First-principles data

- La$_{2}$IrPdP$_{2}$ (P-6m2): DFT (r2SCAN) field gradient Vzz (Ir) 36.2 ×10²¹ V/m², field gradient's asymmetry (Ir) 0.00
- BaYFe$_{4}$O$_{7}$ (P2$_{1}$): DFT (r2SCAN) Curie temperature 90 K, mean field temperature 335 K, magnon bandwidth 64 meV, spin wave stiffness 237 meV Å², exchange stiffness 0.52 pJ/m
- theta-Al$_{2}$O$_{3}$, oxygen divacancy (V$_{O}$–V$_{O}$): PBE0 metastable transition level above valence band (+2/+1) 3.81 eV, metastable transition level above valence band (+1/0) 3.81 eV
- Mg3Ni2Ir3B (P-62m), 193Ir Mössbauer spectrum: DFT (r2SCAN) quadrupole splitting (Ir) 1.32 mm/s, field gradient Vzz (Ir) 7.60 ×10²¹ V/m², field gradient's asymmetry (Ir) 0.90
- PdAgAu$_{2}$ (P4/mmm): DFT (r2SCAN) field gradient Vzz (Au) -6.86 ×10²¹ V/m², field gradient's asymmetry (Au) 0.54, quadrupole coupling size (Au) 90.8 MHz, highest NQR line (Au) 47.6 MHz
- Sc3IrPd2Sn3 (P-62m): DFT (r2SCAN) quadrupole coupling size (Ir) 522 MHz, highest NQR line (Ir) 261 MHz
- HfOS (P2$_{1}$3), substitutional iron on the hafnium site (Fe$_{Hf}$): r²SCAN with HSE06 band edges transition level below conduction band (-2/-3) 0.04 eV
- MgGeN$_{2}$ (I-42d), substitutional aluminum on the germanium site (Al$_{Ge}$), in equilibrium with the phases into which the crystal would decompose: r²SCAN with HSE06 band edges (remark: further charges may be stable) formation energy with Fermi level in mid gap 0.93 eV
- Pb2Se5 (P1): r²SCAN+rVV10 vibrational free energy (100 K) 8 meV/atom
- interface between Er and AlGaN$_{2}$ (0001): DFT (r2SCAN) interface energy -1.99 J/m²
- Y$_{3}$Mg$_{2}$RhPt$_{2}$Zn (Amm2): DFT (r2SCAN) field gradient Vzz (Pt) 18.6 ×10²¹ V/m², field gradient's asymmetry (Pt) 0.54
- a-Sr$_{0.8}$Al$_{0.2}$O$_{1.1}$ on top of 4H-SiC: DFT (r2SCAN) (remark: a learned potential made the glass) insulator density 4.175 g/cm³, insulator's optical permittivity 3.142
- Nb-terminated 211 MAX-structured Nb$_{2}$AlC (0001)–Cd (0001) interface: r²SCAN+rVV10 work of adhesion (at most twice the metal's surface energy) 1.03 J/m², contact angle 0 degrees
- Ca$_{2}$PtSb (P2$_{1}$/m): r²SCAN+rVV10 field gradient Vzz (Pt) 32.0 ×10²¹ V/m², field gradient's asymmetry (Pt) 0.61
- Ca$_{2}$NiIrSn$_{4}$ (Amm2), Mössbauer hyperfine parameters of 193Ir: DFT (r2SCAN) quadrupole splitting (Ir) -1.77 mm/s, field gradient Vzz (Ir) -10.7 ×10²¹ V/m², field gradient's asymmetry (Ir) 0.68
- Mg$_{2}$Fe$_{3}$P (R-3m): r²SCAN+SOC magnetic anisotropy constant -0.58 MJ/m³, magnetic anisotropy energy -0.099 meV per magnetic atom
- ordered Hf$_{0.5}$Ti$_{0.5}$CoIrGa (P-4m2): r²SCAN+SOC orbital moments (spins along c, Co) 0.038 μB, orbital moments (spins along c, Ir) 0.023 μB, orbital moments (spins along a, Co) 0.037 μB, orbital moments (spins along a, Ir) 0.007 μB
- Pd$_{2}$Sb (Cmc2$_{1}$), hole-type charge carriers: r²SCAN+SOC (remark: The undoped crystal's own electrons and holes change the coefficient by 10 μV/K or more up to 10²¹ per cm³ at 300 K, up to 10²¹ at 600 K and up to 10²¹ at 900 K, and the second set's often at heavier doping and lower temperature too. Those values, of which some even have their sign reversed, hang on the overlap, and on giving electrons and holes the same relaxation time. HSE06 gives these bands no gap) Seebeck coefficient at 300 K (doping 1e+18 per cm³) -1 μV/K, Seebeck coefficient at 300 K (doping 1e+19 per cm³) -1 μV/K
- Ca2Pt2In (Immm): DFT (r2SCAN) field gradient Vzz (Pt) 29.6 ×10²¹ V/m², field gradient's asymmetry (Pt) 0.92
- Y$_{2}$IrAgC (P4/mmm), Mössbauer hyperfine parameters of 193Ir: DFT (r2SCAN) quadrupole splitting (Ir) -9.78 mm/s, field gradient Vzz (Ir) -63.4 ×10²¹ V/m², field gradient's asymmetry (Ir) 0.00
- Ca$_{3}$Pt$_{2}$ (P-3m1): DFT (r2SCAN) field gradient Vzz (Pt) -0.34 ×10²¹ V/m², field gradient's asymmetry (Pt) 0.00
- V$_{7}$Fe (I4/mmm): r²SCAN+SOC orbital moments (spins along c, Fe) 0.027 μB, orbital moments (spins along a, Fe) 0.026 μB
- SrIrGa2 (Pmmn): DFT (r2SCAN) quadrupole coupling size (Ir) 133 MHz, highest NQR line (Ir) 67.4 MHz
- TlNiAu2O6 (C2/c): r²SCAN+U field gradient's asymmetry (Ni) 0.16
- K$_{2}$Hg$_{2}$NiBr$_{8}$ (C2/m): r²SCAN+U+rVV10 mean Bader charge (K) 0.86 e, mean Bader charge (Hg) 0.72 e, mean Bader charge (Ni) 1.01 e, mean Bader charge (Br) -0.52 e
- GaAs, potassium interstitial (K$_{i}$): r²SCAN with HSE06 band edges transition level above valence band (+1/0) 1.35 eV, transition level below conduction band (+1/0) 0.01 eV
- PtSn$_{5}$ (I4/mcm): DFT (r2SCAN) field gradient Vzz (Pt) 7.04 ×10²¹ V/m², field gradient's asymmetry (Pt) 0.00
- antimonene/BiClTe bilayer: HSE06 with a spin-orbit shift theoretical lower sheet's gap 1.337 eV, theoretical upper sheet's gap 1.466 eV
- Pb5ZrTi4O15 (Cmm2), Pb on Zr's site, in the growth that favours it most: r²SCAN with HSE06 band edges formation energy with Fermi level in mid gap 0.81 eV
- In$_{0.1875}$Al$_{0.4375}$Ga$_{0.375}$As$_{0.375}$Sb$_{0.625}$/GaSb, coherently strained to (110)-oriented GaSb: HSE06+SOC electron barrier from the first layer into the second 0.020 eV
- P42/mnm MgH2(101) on P63mc PbI2(0001) [4H polytype]: r²SCAN+rVV10 with HSE06 band edges (remark: this method missed its lab check) valence offset (film less substrate) -0.11 eV, conduction offset (film less substrate) 2.71 eV
- Mg$_{3}$V$_{2}$O$_{8}$ (R-3m), oxygen-site vacancy (v$_{O}$), site 18h at 0.15 0.85 0.58: r²SCAN with HSE06 band edges (remark: further charges may be stable) transition level above valence band (+2/+1) 2.45 eV, transition level below conduction band (+2/+1) 2.53 eV